According to HSE06 ΔSCF on r²SCAN+rVV10 geometries, an O atom (bonded to Mo) of intact adsorbed MoO2Cl2 on F-terminated m-HfO2(-111) (18.3 F nm⁻²) (coverage = 0.76/nm2) (remark: not checked against measurements; the surface is metastable, as it has a lower form; a bond of the surface opens) has a core-level O 1s binding-energy shift (relative to O bonded to Mo in gaseous MoO2Cl2) of 0.25 eV. At the PBEsol ΔSCF on r²SCAN geometries level, an O atom (bonded to 1 Hf at 2.03 Å and 3 Ti at 2.12 to 2.15 Å; 3.1 Å from the defect's centre; 1.2 Å outside the electrode's outer plane that the polarization points towards) at Al on Hf's site (3.1 Å into the orthorhombic Hf0.5Zr0.5O2 from the electrode's outer plane that the polarization points towards) in a stack of orthorhombic Hf0.5Zr0.5O2 sandwiched between two TiN(111) electrodes with 5.6 extra O/nm² (remark: atoms' shifts narrowly missed their lab check; one small model of the interface; the oxide has a head-to-head domain wall; the shift's zero is unsure by a few tenths of an eV) shows a core-level O 1s binding-energy shift (relative to the mean line 3 to 5.5 Å from the metal in the orthorhombic Hf0.5Zr0.5O2 without the defect) of -0.31 eV, an initial-state part of the O 1s shift (relative to the mean line 3 to 5.5 Å from the metal in the orthorhombic Hf0.5Zr0.5O2 without the defect) of 0.04 eV and a final-state (screening) part of the O 1s shift (relative to the mean line 3 to 5.5 Å from the metal in the orthorhombic Hf0.5Zr0.5O2 without the defect) of -0.35 eV.